Relaxed structures from a DFT study of these cases:
- the Cl-O pair (Cl on Ni's site and O off-centre on a vacant Ni site) in NiAl (Pm-3m); CsCl type structure, 108-site supercell
- Cl on Ni's site in NiAl (Pm-3m); CsCl type structure, 108-site supercell
- O off-centre on a vacant Ni site in NiAl (Pm-3m); CsCl type structure, 108-site supercell

They can include metastable forms, forms that only their symmetry keeps from distorting, and reference structures, such as a clean host or a free molecule. Many lattices were held, and may come from another functional. Learned potentials proposed many of the starting structures, and made any amorphous part.

A supercell with Cl in place of Ni (54 Al, 1 Cl and 53 Ni atoms), relaxed in r2SCAN:
108
Lattice="8.5863 0 8.5863 0 8.5863 8.5863 -8.5863 0 8.5863" pbc="T T T"
Ni -2.894 0 2.894
Ni -0.002 0 2.86
Ni 2.862 0 2.866
Al -1.411 1.44 4.284
Al 1.433 1.429 4.295
Cl -5.724 0 5.724
Ni -2.76 0 5.724
Ni 0.004 0 5.724
Ni 2.862 0 5.724
Ni 5.72 0 5.724
Ni -2.894 2.831 5.724
Ni -0.002 2.864 5.724
Ni 2.862 2.858 5.724
Al -1.431 4.293 7.141
Al -1.411 1.44 7.164
Al 1.433 1.429 7.154
Al 4.291 1.429 7.154
Al -4.23 1.494 7.218
Al 1.422 4.273 7.164
Ni -8.555 0 8.555
Ni -2.894 0 8.555
Ni -0.002 0 8.588
Ni 2.862 0 8.583
Ni 5.726 0 8.588
Ni -5.724 2.831 8.555
Ni -2.829 2.895 8.619
Ni -0.004 2.866 8.59
Ni 2.862 2.864 8.588
Ni -2.858 5.72 8.59
Ni -0.033 5.691 8.619
Ni -5.724 0 8.688
Al -7.164 1.44 10.038
Al -4.284 1.44 10.038
Al -1.431 1.416 10.017
Al 1.422 1.44 9.997
Al 4.302 1.44 9.997
Al 7.155 1.416 10.017
Al -4.308 4.293 10.017
Al -1.431 4.293 10.017
Al 1.446 4.293 10.017
Al 4.278 4.293 10.017
Al 1.422 7.146 10.038
Al -1.431 7.17 10.017
Ni 2.862 0 11.346
Ni -2.86 0 11.447
Ni -5.724 2.864 11.447
Ni -2.858 2.866 11.445
Ni -0.033 2.895 11.415
Ni 5.757 2.895 11.415
Ni -2.829 5.691 11.415
Ni -0.004 5.72 11.445
Ni 2.862 5.722 11.447
Ni 0.032 0 11.48
Ni 2.862 2.831 11.48
Ni -5.724 5.756 11.48
Al 1.368 1.494 12.817
Al 4.356 1.494 12.817
Al -4.23 7.093 12.817
Al -4.295 1.429 12.881
Al -1.451 1.44 12.871
Al -7.164 4.273 12.871
Al -4.284 4.273 12.871
Al -1.431 4.293 12.894
Al 1.422 4.313 12.871
Al 4.302 4.313 12.871
Al 7.155 4.293 12.894
Al -1.411 7.146 12.871
Al 1.433 7.157 12.881
Al 4.291 7.157 12.881
Ni -0.102 0 14.311
Ni 0.032 2.831 14.311
Ni -2.86 2.864 14.311
Ni 2.862 2.964 14.311
Ni -5.724 5.622 14.311
Ni -0.002 5.722 14.311
Ni 2.862 5.728 14.311
Ni 5.726 5.722 14.311
Ni -8.555 5.756 14.311
Ni -2.894 5.756 14.311
Al -1.431 4.293 15.727
Al 1.433 7.157 15.74
Al 4.291 7.157 15.74
Al -1.451 1.44 15.751
Al 1.368 1.494 15.804
Al -4.284 4.273 15.751
Al 1.422 4.313 15.751
Al 4.302 4.313 15.751
Al -7.218 7.093 15.804
Al -4.23 7.093 15.804
Al -1.411 7.146 15.751
Al 7.135 7.146 15.751
Ni -5.724 5.756 17.141
Ni -2.858 2.866 17.177
Ni -0.033 2.895 17.206
Ni -2.829 5.691 17.206
Ni -0.004 5.72 17.177
Ni 2.862 5.722 17.174
Al -1.431 4.293 18.604
Al 1.446 4.293 18.604
Al -4.284 7.146 18.624
Al 1.422 7.146 18.583
Al 4.302 7.146 18.583
Al -1.431 7.17 18.604
Ni -0.004 2.866 20.031
Ni -2.858 5.72 20.031
Ni -0.033 5.691 20.002
Al 1.368 7.093 21.403
Al -1.451 7.146 21.457

A supercell with Cl in place of Ni and O in place of Ni (54 Al, 1 Cl, 52 Ni and 1 O atoms), relaxed in r2SCAN:
108
Lattice="8.5863 0 8.5863 0 8.5863 8.5863 -8.5863 0 8.5863" pbc="T T T"
Ni 0.082 0.002 2.86
Ni 2.844 0.001 2.877
Al -1.417 1.423 4.282
Al 1.437 1.442 4.306
Ni -2.78 0.003 5.738
Ni -0.016 0.003 5.711
Ni 2.851 0.002 5.719
Ni 5.708 0.001 5.736
Ni 0.006 2.871 5.731
Al 4.263 1.46 7.132
Al -1.436 4.287 7.142
Al -1.41 1.446 7.167
Al 1.428 1.428 7.157
Al -4.233 1.487 7.2
Al 1.427 4.274 7.174
Ni 5.724 -0.001 8.295
Ni -2.894 0.002 8.533
Ni -8.574 0.003 8.592
Ni -0.004 0.001 8.59
Ni 2.871 0.001 8.601
Ni -5.71 2.83 8.562
Ni -2.834 2.895 8.619
Ni -0.008 2.867 8.598
Ni 2.874 2.857 8.603
Ni 5.725 2.863 8.615
Ni -2.86 5.723 8.614
Ni -0.055 5.691 8.649
Ni -5.718 0.004 8.704
Al -7.153 1.449 10.032
Al -4.275 1.433 10.041
Al -1.44 1.411 10.021
Al 1.414 1.444 9.992
Al 4.343 1.387 10.033
Al -4.31 4.289 10.016
Al -1.437 4.283 10.021
Al 1.449 4.289 10.027
Al 4.277 4.297 10.017
Al 1.434 7.139 10.033
Al 7.114 1.382 10.06
Al -1.471 7.204 10.061
Ni 2.79 0.002 11.366
Ni 8.561 2.843 11.445
Ni -5.721 2.865 11.447
Ni -2.864 2.883 11.45
Ni -0.033 2.897 11.415
Ni 5.741 2.941 11.439
Ni -2.844 5.64 11.438
Ni -0.027 5.744 11.445
Ni 2.865 5.721 11.447
Ni 5.724 5.701 11.449
Ni 0.038 0.003 11.473
Ni 2.911 2.791 11.479
Ni -5.674 5.796 11.481
Al 4.377 1.39 12.812
Al 1.379 1.498 12.813
Al -4.201 7.199 12.804
Al -4.295 1.431 12.88
Al -1.452 1.441 12.867
Al -7.158 4.281 12.861
Al -4.297 4.281 12.876
Al -1.42 4.293 12.9
Al 1.428 4.305 12.861
Al 4.29 4.304 12.875
Al 7.166 4.293 12.898
Al 1.437 7.145 12.893
Al -1.415 7.165 12.87
Al 4.291 7.155 12.88
Ni -0.112 0.005 14.301
Ni 0.036 2.837 14.299
Ni 5.69 2.817 14.277
Ni -5.726 2.863 14.304
Ni -2.864 2.884 14.299
Ni 2.868 2.949 14.313
Ni -5.717 5.625 14.313
Ni -8.551 5.746 14.297
Ni 0.005 5.717 14.316
Ni 2.86 5.716 14.303
Ni 5.723 5.703 14.298
Ni -2.899 5.771 14.276
Al -1.425 1.477 15.728
Al -1.435 4.3 15.728
Al 4.262 7.126 15.716
Al 7.161 7.111 15.725
Al 1.429 7.159 15.743
Al 1.353 1.518 15.829
Al -4.28 4.281 15.752
Al 1.427 4.312 15.76
Al 4.306 4.305 15.751
Al -7.246 7.062 15.842
Al -4.226 7.097 15.794
Al -1.409 7.142 15.752
Ni -0.05 2.894 17.231
Ni -2.831 5.69 17.208
Ni -0.007 5.721 17.183
Ni 2.874 5.73 17.188
Ni -5.71 5.754 17.15
Al -1.435 4.3 18.606
Al 1.45 4.298 18.612
Al 1.415 7.145 18.577
Al -4.276 7.154 18.627
Al -1.44 7.177 18.607
Al 4.34 7.196 18.615
O 5.732 8.58 18.873
Ni -0.035 5.69 19.998
Ni -2.864 8.585 20.062
Al 1.371 7.087 21.39
Al -1.451 7.147 21.454
Cl 2.65 8.528 23.042

A supercell with Cl in place of Ni and O in place of Ni (54 Al, 1 Cl, 52 Ni and 1 O atoms), relaxed in r2SCAN:
108
Lattice="8.5863 0 8.5863 0 8.5863 8.5863 -8.5863 0 8.5863" pbc="T T T"
Al -1.401 1.444 4.293
Al 1.433 1.429 4.286
Ni -2.737 0.013 5.739
Ni 0.02 0.013 5.742
Ni 2.848 0.014 5.728
Ni -2.885 2.822 5.727
Ni 2.849 2.843 5.742
Ni 0 2.862 5.723
Al -1.409 4.271 7.132
Al -1.415 1.448 7.178
Al 1.423 1.439 7.173
Al 4.295 1.432 7.156
Al -4.254 1.484 7.212
Al 1.414 4.277 7.178
Ni -8.565 -0.001 8.572
Ni -2.887 0.013 8.559
Ni -0.004 0.004 8.597
Ni 2.856 0.006 8.575
Ni 5.731 0.003 8.604
Ni -5.724 2.841 8.572
Ni -2.843 2.905 8.649
Ni -0.023 2.885 8.621
Ni 2.858 2.866 8.597
Ni 5.726 2.856 8.589
Ni -0.043 5.705 8.649
Ni -5.724 -0.001 8.657
Al -7.16 1.436 10.037
Al -4.291 1.432 10.029
Al -1.432 1.419 10.02
Al 1.415 1.447 10.013
Al 4.295 1.448 9.994
Al 7.167 1.427 10.006
Al 1.443 4.294 10.02
Al 4.285 4.298 10.02
Al 1.43 7.153 10.029
Al -4.266 4.342 10.064
Al -1.501 4.363 10.083
Al -1.48 7.128 10.064
O -2.891 5.753 10.313
Ni -5.727 0.003 11.441
Ni -2.859 0.015 11.444
Ni -8.585 2.86 11.445
Ni -5.697 2.887 11.443
Ni -0.07 2.933 11.429
Ni 5.76 2.873 11.409
Ni 2.848 5.721 11.444
Ni -0.025 8.559 11.443
Ni 0.03 0.008 11.474
Ni 5.708 0.078 11.468
Ni -2.871 2.796 11.46
Ni 2.854 2.832 11.474
Ni 0.066 5.733 11.46
Ni 5.73 5.718 11.455
Al -4.108 6.97 12.702
Al 1.367 1.495 12.833
Al 4.346 1.524 12.826
Al -4.307 1.418 12.891
Al -1.44 1.436 12.879
Al -7.169 4.263 12.88
Al -4.289 4.261 12.889
Al -1.455 4.317 12.888
Al 1.426 4.302 12.879
Al 4.302 4.317 12.871
Al 7.154 4.295 12.89
Al -1.399 7.152 12.889
Al 1.445 7.169 12.891
Al 4.292 7.156 12.88
Cl -5.506 8.368 14.062
Ni -2.854 0.015 14.307
Ni -0.07 0.007 14.305
Ni 0.027 2.835 14.323
Ni -2.857 2.868 14.3
Ni 2.855 2.932 14.305
Ni -5.737 5.599 14.325
Ni -8.546 5.747 14.313
Ni -2.876 5.738 14.333
Ni -0.006 5.719 14.3
Ni 2.847 5.716 14.307
Ni 5.728 5.72 14.322
Al -1.444 1.441 15.749
Al -1.419 4.281 15.737
Al 1.422 4.306 15.749
Al 4.272 4.283 15.728
Al 1.43 7.154 15.742
Al 4.264 7.184 15.713
Al 7.165 7.176 15.728
Al 1.41 1.452 15.772
Al -4.289 4.269 15.757
Al -7.208 7.116 15.798
Al -4.234 7.096 15.828
Al -1.407 7.151 15.757
Ni 5.724 5.725 16.907
Ni -5.737 5.749 17.146
Ni -0.009 2.871 17.188
Ni -2.822 5.684 17.18
Ni 0.006 5.722 17.176
Ni 2.859 5.718 17.191
Al -1.426 4.288 18.597
Al 1.435 4.281 18.593
Al -4.281 7.143 18.625
Al 4.317 7.131 18.579
Al -1.436 7.164 18.606
Al 1.414 7.154 18.58
Ni 2.877 8.572 19.914
Ni -0.011 5.689 19.996
Ni 2.784 5.74 20.054
Al 1.338 7.102 21.413
Al -1.455 7.146 21.457

A supercell with Cl in place of Ni and O in place of Ni (54 Al, 1 Cl, 52 Ni and 1 O atoms), relaxed in r2SCAN:
108
Lattice="8.5863 0 8.5863 0 8.5863 8.5863 -8.5863 0 8.5863" pbc="T T T"
Ni -2.756 0 2.888
Ni -0.004 0 2.851
Al 1.438 1.424 4.291
Al -1.382 1.452 4.298
Ni -2.756 0 5.72
Ni -0.002 0 5.728
Ni 2.862 0 5.75
Ni 5.726 0 5.728
Ni -0.008 2.87 5.739
Ni 2.862 2.864 5.728
Ni -2.851 2.873 5.781
Ni -0.011 5.713 5.781
Al -4.292 1.432 7.143
Al 1.412 1.45 7.143
Al 4.312 1.45 7.143
Al -1.409 1.432 7.176
Al -1.431 4.293 7.189
Al 1.43 4.271 7.176
Ni 2.862 0 8.343
Ni -5.724 0 8.562
Ni -2.882 0 8.552
Ni 0.022 0 8.632
Ni 5.703 0 8.632
Ni 0.025 2.837 8.612
Ni 2.862 2.841 8.632
Ni 5.699 2.837 8.612
Ni -2.871 2.854 8.59
Ni 0.009 5.733 8.59
Al -7.15 1.426 10.013
Al -4.298 1.426 10.013
Al -1.453 1.424 10.001
Al 7.177 1.424 10.001
Al -4.3 4.271 10.001
Al -1.431 4.293 9.983
Al 1.438 4.315 10.001
Al 4.286 4.315 10.001
Al -1.409 7.162 10.001
Al 1.436 7.161 10.013
Al 1.472 1.39 10.084
Al 4.252 1.39 10.084
O 2.862 0 10.339
Ni -5.724 0 11.433
Ni -2.859 0 11.437
Ni -5.724 2.866 11.437
Ni -2.857 2.867 11.428
Ni -0.029 2.891 11.386
Ni 5.753 2.891 11.386
Ni -2.833 5.695 11.386
Ni -0.005 5.719 11.428
Ni 2.862 5.721 11.437
Ni -0.106 0 11.474
Ni 2.862 2.968 11.474
Ni -5.724 5.619 11.474
Al 1.269 1.593 12.848
Al 4.455 1.593 12.848
Al -4.131 6.994 12.848
Al -4.301 1.424 12.877
Al -1.48 1.452 12.884
Al -7.176 4.245 12.884
Al -4.272 4.245 12.884
Al -1.431 4.293 12.885
Al 1.41 4.342 12.884
Al 4.314 4.342 12.884
Al 7.155 4.293 12.885
Al -1.382 7.134 12.884
Al 1.438 7.163 12.877
Al 4.286 7.163 12.877
Cl 2.862 0 13.337
Ni -0.106 0 14.306
Ni -2.854 2.87 14.325
Ni 2.862 2.968 14.306
Ni -5.724 5.618 14.306
Ni -0.008 5.716 14.325
Ni 2.862 5.723 14.314
Ni 5.732 5.716 14.325
Ni -0.011 2.873 14.368
Ni -2.851 5.713 14.368
Al 1.43 1.432 15.729
Al 1.412 7.137 15.729
Al 4.312 7.137 15.729
Al -7.156 7.154 15.729
Al -4.292 7.154 15.729
Al -1.453 1.432 15.762
Al -4.292 4.271 15.762
Al -1.431 4.293 15.775
Al 1.43 4.315 15.762
Al 4.294 4.315 15.762
Al -1.409 7.154 15.762
Al 7.133 7.154 15.762
Ni 0.019 0 17.138
Ni 2.862 2.843 17.138
Ni -5.724 5.744 17.138
Ni 0.009 2.854 17.176
Ni -2.871 5.733 17.176
Ni 0.025 5.75 17.198
Ni 2.862 5.746 17.218
Ni 5.699 5.75 17.198
Al -1.431 4.293 18.569
Al 1.438 4.271 18.587
Al -4.298 7.161 18.599
Al -1.453 7.162 18.587
Al 1.472 7.196 18.671
Al 4.252 7.196 18.671
Ni -0.005 2.867 20.014
Ni -2.857 5.719 20.014
Ni -0.029 5.695 19.972
Al 1.269 6.994 21.434
Al -1.48 7.134 21.47

A supercell with Cl in place of Ni and O in place of Ni (54 Al, 1 Cl, 52 Ni and 1 O atoms), relaxed in r2SCAN:
108
Lattice="8.5863 0 8.5863 0 8.5863 8.5863 -8.5863 0 8.5863" pbc="T T T"
Ni 0.015 0 0.324
Ni -0.012 0 2.867
Al -1.424 1.438 4.295
Al 1.431 1.426 4.3
Ni -2.832 0 5.725
Ni -0.018 0 5.704
Ni 2.882 0 5.725
Ni 5.684 0 5.726
Ni -0.007 2.883 5.73
Ni 0.027 5.656 5.729
Al 1.425 1.423 7.147
Al -1.443 4.282 7.149
Al -4.274 1.443 7.179
Al -1.419 1.429 7.156
Al 4.293 1.431 7.153
Al 1.432 4.26 7.17
Ni -5.72 2.826 8.547
Ni -2.892 0 8.562
Ni -0.007 0 8.604
Ni 2.875 0 8.569
Ni 5.736 0 8.556
Ni -2.851 2.867 8.586
Ni -0.01 2.875 8.586
Ni 2.868 2.863 8.584
Ni -0.038 5.697 8.606
Ni -5.708 0 8.688
Al -4.272 1.44 10.038
Al -1.442 1.424 10.002
Al 1.429 1.445 9.98
Al 4.306 1.438 9.993
Al -4.29 4.29 10.005
Al -1.46 4.3 10.002
Al 1.449 4.296 10.013
Al 4.296 4.296 10.005
Al 7.115 1.443 10.054
Al -7.128 1.467 10.078
Al -1.472 7.143 10.054
Al 1.459 7.12 10.078
Ni 2.87 0 11.328
Ni 0.018 0 11.412
Ni -0.061 2.919 11.394
Ni 5.736 2.885 11.442
Ni -2.851 5.701 11.442
Ni -0.014 5.706 11.447
Ni -5.689 0 11.46
Ni -2.835 0 11.47
Ni 5.662 0 11.5
Ni 2.889 2.848 11.457
Ni -5.705 2.871 11.456
Ni -2.848 2.858 11.45
Ni -5.698 5.738 11.457
Ni 2.881 5.716 11.456
Al 1.335 1.571 12.75
Al -4.285 1.435 12.879
Al -1.398 1.409 12.888
Al 4.324 1.475 12.852
Al -7.151 4.254 12.864
Al -4.275 4.269 12.882
Al -1.447 4.304 12.89
Al 1.435 4.333 12.864
Al 4.311 4.318 12.882
Al 7.14 4.282 12.89
Al -4.262 7.111 12.852
Al -1.424 7.149 12.881
Al 1.431 7.16 12.886
Al 4.302 7.151 12.879
Cl 2.347 0 14.158
Ni -2.818 2.824 14.312
Ni 5.683 2.833 14.319
Ni -5.713 2.854 14.311
Ni 0.027 2.93 14.315
Ni 2.853 2.964 14.313
Ni -5.734 5.622 14.313
Ni -0.007 5.704 14.316
Ni 2.873 5.733 14.311
Ni -2.904 5.754 14.319
Ni 5.768 5.762 14.312
O 0.078 0 15.526
Al -1.38 1.383 15.702
Al -4.278 4.27 15.743
Al -1.443 4.304 15.735
Al 4.308 4.316 15.743
Al -1.419 7.157 15.742
Al 1.425 7.164 15.733
Al 4.293 7.155 15.739
Al 7.206 7.203 15.702
Al 1.34 1.486 15.822
Al 1.432 4.327 15.756
Al -7.246 7.101 15.822
Al -4.274 7.144 15.765
Ni -2.846 2.84 17.147
Ni 5.74 5.746 17.147
Ni -5.72 5.76 17.134
Ni -0.038 2.889 17.192
Ni -2.851 5.72 17.172
Ni -0.01 5.712 17.172
Ni 2.868 5.723 17.17
Al -1.46 4.287 18.589
Al 1.449 4.29 18.599
Al -4.272 7.147 18.624
Al 1.429 7.142 18.567
Al 4.306 7.148 18.58
Al -1.442 7.162 18.589
Ni -0.014 2.881 20.034
Ni -2.848 5.729 20.037
Ni -0.061 5.667 19.98
Al 1.335 7.015 21.336
Al -1.398 7.178 21.474
